Calculations on substitutional hydrogen on an oxygen site, H_O, in amorphous aluminum tin zinc oxide (Al:Sn:Zn = 1:2:4) (total charge 0, r(H–Zn) = 1.79 Å, r(H–Sn) = 1.87 Å, r(H···O) = 2.52 Å to the nearest O) with DFT-r2SCAN (remark: a learned potential made the glass) yield a Bader charge of H of -0.44 e.

With rev-vdW-DF2//r2SCAN+rVV10, we obtain for the etch reaction ZrF4(s) + 3 H2O(g) → ZrF(OH)3(g) + 3 HF(g) of periodic bulk crystal of ZrF4 (C2/c) (remark: only r2SCAN+rVV10 has a lab check's verdict) an overall reaction energy per atom removed of 3.54 eV.